wurtzite AlN [P63mc], Be on Al's site next to Ge on Al's site, charge -1, spin 1/2, about Cs symmetry, nucleus: Al with 4 N at 1.89 to 1.91 Å, 2.94 Å from the atom with the most spin, mean of 2 alike, the lower in isotropic coupling's size of 2 such
functional: r2SCAN on HSE06 geometries
remark: this charge is never the stable one
²⁷Al CQ: -2.51 MHz
net spin within the atom's Voronoi cell: 0.000 electrons